surface-fluorinated α-Al$_{2}$O$_{3}$(0001), 15.3 F nm⁻², ligand transfer F* + Si(CH3)3(NMe2) → NMe2* + SiF(CH3)3, which hands NMe2 to a top Al atom (originally bonded to 3 O and 3 F), A = 1.37 nm² per surface cell; RPBE//r²SCAN+rVV10 (remark: r2SCAN+rVV10 missed its lab check on barriers; a higher saddle may lie on the way; a surface atom is also pulled from its site); intrinsic activation energy (relative to the adsorbed reactant) 1.96 eV; transition state energy with respect to the separated reactants 2.28 eV; reverse activation energy from the adsorbed products 0.58 eV
H-terminated Ge(001)-(2×1) under +1.5% in-plane strain, reaction H* + H* → H2(g) (recombinative desorption) with one atom from each of two neighbouring top atoms that aren't dimerised (GeH-H and GeH-H), lateral cell area of 2.64 nm²; HSE06-D3(BJ)//r²SCAN+rVV10 (remark: r2SCAN+rVV10 missed its lab check on barriers; a lower path may exist); E$_{a}$ 2.09 eV; reverse activation energy from the adsorbed products 2.09 eV
α-cristobalite SiO$_{2}$(101) terminated by 4.9 non-geminal single silanol groups per nm², reaction O-MoCl4* + iPrOH → O-MoCl3(OiPr)* + HCl (co-reactant's ligand exchange; following O-H* + MoCl5 → O-MoCl4* + HCl; the grafted Mo is bonded to one O of the surface), lateral cell area of 1.63 nm²; rev-vdW-DF2//r²SCAN+rVV10 (remark: r2SCAN+rVV10 missed its lab check on barriers); activation barrier from the adsorbed state 0.77 eV; E$_{TS}$ relative to separated reactants -0.34 eV; reverse activation energy from the adsorbed products 0.01 eV; overall energy barrier including desorption (largest rise from any state to a later one) 1.16 eV
otherwise hydrogen-covered silicon (110) surface, reaction GeH3Cl(g) → GeH3* + Cl* (dissociative adsorption) at two bonded surface atoms (bare Si and bare Si), lateral cell area of 1.25 nm²; HSE06-D3(BJ)//r²SCAN+rVV10 (remark: r2SCAN+rVV10 missed its lab check on barriers); activation barrier from the adsorbed state 0.07 eV; E$_{TS}$ relative to separated reactants -0.57 eV; E$_{a}$,rev 2.35 eV; max(E$_{j}$ − E$_{i}$) over all states i and later states j of the reaction path 0.07 eV
(0001) face of 4H-SiC with one hydrogen atom bonded to every surface silicon atom, etch step (*C)3SiH + NF2(g) → (*C)3Si• + NHF2(g) (NF2• taking H), 0.98 nm² slab model; r²SCAN+rVV10 (remark: this method missed its lab check on barriers; on the hexagonally stacked one of this polytype's two terraces; semilocal DFT tends to lower or remove radicals' barriers); energy barrier from the adsorbed reactants to the transition state 0.71 eV; TS energy relative to isolated reactants 0.60 eV; reverse activation energy relative to the adsorbed products 0.14 eV; overall energy barrier (largest increase from any state to a subsequent one, including desorption) 0.81 eV
β-Si$_{3}$N$_{4}$(0001) terminated with 6.0 NH$_{2}$ and 6.0 NH groups per nm², reaction N-SiH2(NHtBu)* + NH3 → N-SiH2(NH2)* + tBuNH2 (co-reactant's ligand exchange; following N-H* + SiH2(NHtBu)2 → N-SiH2(NHtBu)* + tBuNH2; the grafted Si is bonded to one NH of the surface), lateral cell area of 1.50 nm²; rev-vdW-DF2//r²SCAN+rVV10 (remark: r2SCAN+rVV10 missed its lab check on barriers); activation barrier from the adsorbed state 1.38 eV; E$_{TS}$ relative to separated reactants 1.03 eV; reverse activation energy from the adsorbed products 1.46 eV; overall energy barrier including desorption (largest rise from any state to a later one) 1.38 eV
amorphous InGaZnO$_{4}$ with 6.9 OH/nm², reaction O-H* + SiMe3(NMe2) → O-SiMe3* + HNMe2 (first ligand exchange), lateral cell area of 1.16 nm²; HSE06-D3(BJ)//r²SCAN+rVV10 (remark: r2SCAN+rVV10 missed its lab check on barriers; one patch of a glass that a learned potential made); activation barrier from the adsorbed state 0.70 eV; E$_{TS}$ relative to separated reactants -0.37 eV; reverse activation energy from the adsorbed products 1.20 eV; overall energy barrier including desorption (largest rise from any state to a later one) 0.70 eV
Cu$_{2}$O(100) surface bearing 5.6 bridging OH groups per nm², representing the native oxide of copper, reaction [C4H9S]* + Ru(EtCp)2 → EtCp* + [C4H9S]Ru(EtCp) (Ru(EtCp)2 = bis(ethylcyclopentadienyl)ruthenium) at a full inhibitor layer of butanethiol (bound by BuSH + OH* → C4H9S* + H2O; 5.6 per nm²), slab cell with a surface area of 1.43 nm²; optB88-vdW//r²SCAN+rVV10 (remark: not checked against measurements; a surface atom is drawn up, over an unknown barrier; an inhibitor lifts off the surface, over an unknown barrier; crowded by its periodic images; from a constrained structure, not a true saddle); E$_{a}$ from the adsorbed state 6.19 eV
pristine Mo(110), reaction Mo(C6H6)2 → C12H11Mo* + H* (by C-H scission) at a full inhibitor layer of butanethiol (bound by BuSH → C4H9S* + ½ H2; 5.9 per nm²), less one molecule per cell,, slab cell with a surface area of 1.54 nm²; r²SCAN+rVV10 (remark: not checked against measurements; a spectator ligand has slipped on or left its metal); E$_{a}$ from the adsorbed state 3.16 eV
amorphous HfO$_{2}$ with 6.7 OH/nm², reaction O-H* + Hf(NEtMe)4 → O-Hf(NEtMe)3* + HNEtMe (Hf(NEtMe)4 = tetrakis(ethylmethylamido)hafnium) at a full inhibitor layer of bis(dimethylamino)dimethylsilane (bound by SiMe2(NMe2)2 + H* → SiC4H12N* + C2H7N; 1.7 per nm²), less one molecule per cell,, slab cell with a surface area of 1.19 nm²; r²SCAN+rVV10 (remark: not checked against measurements; crowded by its periodic images; one patch of a glass that a learned potential made; other bonds change too); E$_{a}$ from the adsorbed state 0.03 eV
clean TiN (100) facet, reaction SiMe2(nBu)(NMe2) → C8H20NSi* + H* (by C-H scission, on the surface's metal atoms; SiMe2(nBu)(NMe2) = butyl(dimethylamino)dimethylsilane), slab cell with a surface area of 1.16 nm²; optB88-vdW//r²SCAN+rVV10 (remark: r2SCAN+rVV10 missed its lab check on barriers; crowded by its periodic images); E$_{a}$ from the adsorbed state 1.55 eV; E$_{TS}$ relative to the separated reactants 0.04 eV
otherwise clean Si0.5Ge0.5(001)-2×1, strained to the lattice of Si (−2.0%), reaction H* + H* → H2(g) (recombinative desorption) at the two atoms of one dimer (Ge-H and Ge-H), 2.36 nm² cell; HSE06-D3(BJ)//r²SCAN+rVV10 (remark: r2SCAN+rVV10 missed its lab check on barriers; a higher saddle may lie on the way; one random arrangement of the alloy; other bonds change too; the surface rearranged as it relaxed); E$_{a}$ 2.00 eV; reverse activation energy from the adsorbed products 0.91 eV